Q: What does transition-state theory on rev-vdW-DF2//r2SCAN+rVV10 give for the reaction O-H* + RuO4 → O-RuO3(OH)* on amorphous SiO₂ with 4.1 OH per 100 Å² of surface (1.45 nm² cell, gas at 10 Pa) (remark: this method missed its lab check on sticking probabilities; one patch of a glass that a learned potential made; the product can fall back, so it assumes a further step that takes 1 s; the slab has a lower form)?
A: The log10 of the net rate per site in s⁻¹, ignoring competing reactions (150 °C) is -20.4, the log10 of the net rate per site in s⁻¹, ignoring competing reactions (250 °C) is -18.8, the log10 of the net rate per site in s⁻¹, ignoring competing reactions (350 °C) is -17.7 and the log10 of the net rate per site in s⁻¹, ignoring competing reactions (450 °C) is -16.9.